First-principles data

As on Ge's site next to a vacancy of O in rutile GeO2 in P42/mnm (charge 0, spin 1/2, about Cs symmetry, nucleus: O with 2 Ge at 1.83 to 1.92 Å and 1 As at 1.97 Å, 1.92 Å from the atom with the most spin) was studied in HSE06 hybrid DFT (remark: this charge is never the stable one), where its ¹⁷O A-tensor eigenvalue of smallest magnitude equals -10.8 MHz, its oxygen-17 hyperfine interaction tensor eigenvalue with the middle absolute value equals -11.4 MHz, its ¹⁷O HFC principal value Aii (greatest in magnitude) equals -56.1 MHz and its core correction A1c to the ¹⁷O Fermi-contact hyperfine coupling equals 12.0 MHz.
Within r2SCAN+rVV10 on r2SCAN geometries, an extra In atom in densified amorphous SiO2 (EF = (E_VBM + E_CBM)/2) (remark: not checked against measurements; the glass is a bond-switching model) is found to have a lowest-energy charge state of 1 e.
Within ωB97M-V/C-PCM//B3LYP-D4, Ge–Si bond oxidation in Ge(SiH3)(OH)2-SiH3 (SiGe cluster model) by aqueous H2O2 (+1 explicit H2O, [etchant] = 1 M, multi-step oxidation mechanism) (remark: this method missed its lab check; ωB97M-V's barriers for Ge and SiGe are far above those from measured etch rates) is found to have a log10 of the pseudo-first-order Eyring rate constant per bond in s⁻¹ at 25 °C and 1 mol/L etchant of -3.0.
Within r2SCAN+rVV10, polar orthorhombic (Pca21) HfO2 with Er on 6.25% of the cation sites and compensating vacancies on 1.56% of the O sites ((001) film at -2% biaxial strain, one quasi-random Hf30Er2O63 cell, uniform polarization reversal through the tetragonal structure) is found to have an average displacement of the anions with respect to the cations of 0.561 Å and a path-averaged Z* per anion of -2.02 e.
Within PBEsol on rescaled r2SCAN geometries, a freestanding (100) thin film (t = 1.75 nm) of cubic CoSi in P2_13, no. 198 (32-atomic-layer slab, both sides Co/Si-terminated and cleaved 0.87 Å above the next Co/Si plane, top side covered by an ordered N overlayer (5.2 atoms nm⁻²), at 300 K, current parallel to the more conductive in-plane <100> axis) (remark: not checked against measurements; functionals differ widely on its moments) is found to have a ballistic Landauer conductance per width of 4.26 G₀/nm, a ballistic conductance per unit cross-sectional area of 0.188 ×10¹⁵ S/m², a ballistic conductance per unit area normalised by its bulk value of 2.49, a bulk-normalized conductivity (CRTA, same τ as bulk) of 1.97, a G↑/(G↑ + G↓) in the ballistic limit (↑ = majority spin) of 49 % and a ballistic conductance normalized to the clean-film value in the same crystallographic direction of 0.749.
A substitutional zinc impurity at the carbon site in trigonal Ta2C in P-3m1, no. 164 (Δμi ≤ 0 and vacancy E_f ≥ 0 as the only bounds on the rich limits, no limits from other compounds) was studied in optB86b-vdW on r2SCAN geometries (remark: not checked against measurements), where its dissolution energy of Zn from bulk Zn (Ta-rich) equals 4.02 eV and its dissolution energy of Zn from bulk Zn (C-rich) equals 6.01 eV.
Within rev-vdW-DF2, the band of the O-H stretch of hydrogen-bonded OH bonded to Sn (one mode per cell) at the reacting site after the step O-SnMe3* + H2O → O-SnMe2(OH)* + CH4 (earlier: SnMe4 binds at O-H and loses Me as CH4) on amorphous InGaZnO4 with a surface OH density of 6.9 nm⁻² (slab model with a cell area of 1.2 nm²) (remark: one small patch, and a learned potential made the glass; the product may have lower forms) is found to have an average length of the stretching bonds of 0.995 Å.
A surface Zr atom (bonded to 6 O, and to N of the adsorbate; 1.5 Å below the adsorbate-free surface's top heavy atom) beside the adsorbed product of the step O-Hf(NEtMe)3* + H2O → O-Hf(NEtMe)2(OH)* + HNEtMe (earlier: Hf(NEtMe)4 binds at O-H and loses NEtMe as HNEtMe) on monoclinic ZrO2(-111) hydroxylated to 4.5 bridged OH groups/nm² (coverage = 0.75/nm2) was studied in r2SCAN ΔSCF on r2SCAN+rVV10 geometries (remark: its lab check passed, but had no case like this; the product may have lower forms; less sure for a transition metal in a compound), where its ΔEB(Zr 3d5/2) relative to the substrate line equals -0.06 eV, its initial-state component of the Zr 3d5/2 binding energy shift with respect to the substrate line equals -0.06 eV and its final-state (screening) contribution to the Zr 3d5/2 binding energy shift from the substrate line equals 0.00 eV.
single V atom on freestanding 1H-MoTe2 monolayer with one Te vacancy in the top Te layer was studied in rev-vdW-DF2 on r2SCAN+rVV10 geometries (remark: the same calculation in r2SCAN+rVV10 missed its lab check), where its Eb at the lowest-energy site, relative to the free atom (positive = bound) equals 4.75 eV and its ΔE_min (ref. adatom on pristine sheet) equals -2.74 eV.
Within optB88-vdW//rev-vdW-DF2, CoCl2 adsorbed on the Cl-precovered (6.6 nm⁻²), Al/Co-terminated CoAl(110) surface (periodic surface cell of 0.91 square nanometres) (remark: the same calculation in rev-vdW-DF2 missed its lab check on clean surfaces) is found to have an adsorption energy E_ads (negative = bound) of -2.01 eV.
AbC AcB-stacked PtSSe on SnS2, with PtSSe ordered S-Pt-Se from the bottom (registry given bottom first, anions in caps, strained to a shared lattice constant a) was studied in rev-vdW-DF2 (remark: not checked against measurements), where its dipole potential step (upper vacuum relative to lower vacuum) equals 697.9 mV, its wavenumber of the rigid-layer shear mode equals 16.8 cm⁻¹ and its interlayer breathing mode of rigid layers equals 31.2 cm⁻¹.
A C atom (bonded to 3 Si at 1.78 to 1.81 Å; 2.0 Å from the defect's centre; 5.4 Å into the 4H-SiC from the interface) at a Si vacancy (charge -2; spin moment 2 μB; 3.8 Å into the 4H-SiC from the interface) in a stack of heterostructure of SiO2 on 4H-SiC with (11-20) substrate orientation was studied in PBEsol ΔSCF on HSE06 geometries (remark: atoms' shifts narrowly missed their lab check; one small model of the interface), where its initial-state term of the C 1s XPS chemical shift, measured from the mean peak position within the 4H-SiC of the defect-free model equals -1.63 eV and its C 1s CLS, final-state part (ref. mean line inside defect-free 4H-SiC) equals -0.71 eV.